First-principles data

harmonic transition-state theory on RPBE//rev-vdW-DF2 gives SiH₃Cl(ads) → SiH₃(ads) + Cl(ads) on Si-terminated PtSi(011), axes b < a < c, at an Pt precoverage of 17.7 nm⁻² (1.58 nm² of surface per periodic cell) (remark: the path may rise further; only an estimate, as no saddle converged; further bonds break past the saddle) a log10 of the reaction probability per collision from the gas (300 °C) of -5.9.
harmonic transition-state theory on RPBE//rev-vdW-DF2 predicts that the reaction Ru(Me-amd)2(CO)2* → Ru(Me-amd)2(CO)* + CO* on Ru(0001) precovered with 5.0 O per nm² (1.59 nm² cell, Me-amd: N,N'-dimethylacetamidinate) (remark: may be too fast, as any rise to the separated fragments isn't counted) has a log10 of the reaction probability per collision from the gas (300 °C, if the layer doesn't block it) of -19.4.
harmonic transition-state theory on r2SCAN+rVV10//rev-vdW-DF2 predicts that the elementary step SiI₃N(C(CH₃)(NCH₃))(CH₃)* → SiI₃* + Me-amd* on Ni/Si-terminated NiSi(010), axis setting b < a < c (Me-amd: N,N'-dimethylacetamidinate) (remark: the same calculation in rev-vdW-DF2 missed its lab check on barriers; the path may rise further; only an estimate, as no saddle converged; further bonds break past the saddle) has a log10 of the reaction probability per collision from the gas (300 °C) of 0.0.
harmonic transition-state theory on RPBE//rev-vdW-DF2 gives the reaction Rh(acac)(cod)* → Rh(CH3C(O)CHC(CH2)O)(cod)* + H* on Rh(111) precovered with 4.5 C2H5 per nm² (1.57 nm² cell, acac: acetylacetonate, cod: 1,5-cyclooctadiene) (remark: may be too fast, as any rise to the separated fragments isn't counted) a log10 of the reaction probability per collision from the gas (300 °C, if the layer doesn't block it) of -32.5.
harmonic transition-state theory on rev-vdW-DF2 predicts that the reaction SiH2I2* → SiHI2* + H* on Si-terminated tetragonal MoSi2(112) precovered with 8.1 Cl per nm² (1.24 nm² cell) (remark: this method missed its lab check on clean surfaces' barriers; the layer has a lower arrangement that the search missed; the surface itself rearranges; the layer rearranges into a higher form than its reference, and a lower one may exist; may include a further rebuilding of the surface) has a log10 of the reaction probability per collision from the gas (300 °C, if the layer doesn't block it) of -19.6.
harmonic transition-state theory on RPBE//rev-vdW-DF2 gives the loss of one H atom from adsorbed CH₃CH(CH₃)OH to the Mo(110) surface, leaving CH₃CH(CH₂)OH* and H*, at an oxygen precoverage of 10.7 atoms per nm² (1.12 nm² of surface per periodic cell) (remark: the layer has a lower arrangement that the search missed; the barrier may be too high, as the path starts above the reactants' lowest state; any barrier to entering the layer is left out; may be too fast, as any rise to the separated fragments isn't counted) a log10 of the reaction probability per collision from the gas (300 °C, if the layer doesn't block it) of -19.0.
harmonic transition-state theory on rev-vdW-DF2 predicts that the formation of CH₂OH* and H* from CH₃OH* on the Ir(211) slab with EtCp preadsorbed at a surface density of 1.6 nm⁻² (1.82 nm² of surface per periodic cell) (remark: this method missed its lab check on clean surfaces' barriers; the barrier may be too high, as the path starts above the reactants' lowest state; any barrier to entering the layer is left out) has a log10 of the reaction probability per collision from the gas (300 °C, if the layer doesn't block it) of -0.7.
harmonic transition-state theory on RPBE//rev-vdW-DF2 gives SiH₃N(CH₃)₂(ads) → N(CH₃)₂(ads) + SiH₃(ads) on NbSi₂(101̄2) (Si termination, Nb precoverage 16.9 nm⁻²) (1.53 nm² of surface per periodic cell) (remark: the surface itself rearranges; counts from the reactant's rearranged layer; the layer is metastable; only an estimate, as no saddle converged; may be too fast, as any rise to the separated fragments isn't counted) a log10 of the reaction probability per collision from the gas (300 °C) of 0.0.
harmonic transition-state theory on RPBE//rev-vdW-DF2 gives the elementary step AlH(CH₃)₂* → Al(CH₃)₂* + H* on the EtCp-precovered (2.5 per nm²) Al-terminated RuAl(100) surface (1.61 nm² of surface per periodic cell) (remark: the layer rearranges into a higher form than its reference, and a lower one may exist; the search may have missed a lower arrangement of the layer) a log10 of the reaction probability per collision from the gas (300 °C, if the layer doesn't block it) of -22.2.
harmonic transition-state theory on r2SCAN+rVV10//rev-vdW-DF2 predicts that the reaction Co(iPr-amd)2* → Co(iPr-amd)* + iPr-amd* on Si-terminated CoSi2(111) precovered with 6.1 Co per nm² (1.49 nm² cell, iPr-amd: N,N'-diisopropylacetamidinate) (remark: the same calculation in rev-vdW-DF2 missed its lab check on clean surfaces' barriers; DFT didn't follow the whole path; may be too fast, as any rise to the separated fragments isn't counted; may be bound too weakly, as this method favours another spin) has a log10 of the reaction probability per collision from the gas (300 °C) of 0.0.
harmonic transition-state theory on rev-vdW-DF2 predicts that the elementary step Si₃H₈* → SiH₃SiHSiH₃* + H* on the Si termination of TaSi₂(101̄2) at 7.9 nm⁻² Br precoverage (1.53 nm² of surface per periodic cell) (remark: this method missed its lab check on clean surfaces' barriers; the layer has a lower arrangement that the search missed; the surface itself rearranges; the layer rearranges into a higher form than its reference, and a lower one may exist; may include a further rebuilding of the surface; only an estimate, as no saddle converged) has a log10 of the reaction probability per collision from the gas (300 °C, if the layer doesn't block it) of -17.4.
harmonic transition-state theory on optB88-vdW//rev-vdW-DF2 predicts that the reaction AlH3(N(CH3)3)* → AlH3* + N(CH3)3* on Al/Co-terminated CoAl(110) precovered with 17.6 Co per nm² (0.91 nm² cell) (remark: the same calculation in rev-vdW-DF2 missed its lab check on clean surfaces' barriers; the barrier may be far too high, as the path may not begin at the reactant's lowest pose; the path may rise further; only an estimate, as no saddle converged; may be too fast, as any rise to the separated fragments isn't counted; further bonds break past the saddle) has a log10 of the reaction probability per collision from the gas (300 °C) of -7.4.
harmonic transition-state theory on rev-vdW-DF2 gives the reaction WOF4* → WF4* + O* on Si-terminated tetragonal WSi2(112) precovered with 3.2 N(CH3)2 per nm² (1.24 nm² cell) (remark: this method missed its lab check on clean surfaces' barriers; the barrier may be too high, as the path starts above the reactants' lowest state; the surface itself rearranges; a lower path, on which other bonds change too, may exist; any barrier to entering the layer is left out; only an estimate, as no saddle converged; may be too fast, as any rise to the separated fragments isn't counted; further bonds break past the saddle) a log10 of the reaction probability per collision from the gas (300 °C, if the layer doesn't block it) of -6.6.
harmonic transition-state theory on rev-vdW-DF2 gives the reaction Al(N(CH3)2)3* → Al(N(CH3)2)2* + N(CH3)2* on Al/Ni-terminated NiAl(110) precovered with 2.4 dmap per nm² (1.64 nm² cell, dmap: 1-dimethylamino-2-propoxide) (remark: this method missed its lab check on clean surfaces' barriers; the layer has a lower arrangement that the search missed; the surface itself rearranges; the layer rearranges into a higher form than its reference, and a lower one may exist; any barrier to entering the layer is left out; may be too fast, as any rise to the separated fragments isn't counted) a log10 of the reaction probability per collision from the gas (300 °C, if the layer doesn't block it) of -8.3.
harmonic transition-state theory on rev-vdW-DF2 predicts that the surface step Si₃H₈* → SiH₃SiH₂* + SiH₃* on Si-terminated C54-TiSi₂(111) with a preadsorbed F coverage of 15.4 nm⁻² (1.36 nm² of surface per periodic cell) (remark: this method missed its lab check on clean surfaces' barriers; the layer has a lower arrangement that the search missed; the surface itself rearranges; counts from the reactant's rearranged layer; the top may be too high, as its layer is in a higher form than the reactant's; may include a further rebuilding of the surface; only an estimate, as no saddle converged) has a log10 of the reaction probability per collision from the gas (300 °C, if the layer doesn't block it) of -28.3.
harmonic transition-state theory on r2SCAN+rVV10//rev-vdW-DF2 predicts that the reaction Cu(Me-amd)* → Cu* + Me-amd* on Al-terminated θ-CuAl2(001) precovered with 6.8 CH3 per nm² (1.46 nm² cell, Me-amd: N,N'-dimethylacetamidinate) (remark: the same calculation in rev-vdW-DF2 missed its lab check on clean surfaces' barriers; the saddle has no imaginary mode on a rigid slab; the surface itself rearranges; the layer rearranges into a higher form than its reference, and a lower one may exist; may be too fast, as any rise to the separated fragments isn't counted) has a log10 of the reaction probability per collision from the gas (300 °C, if the layer doesn't block it) of 0.0.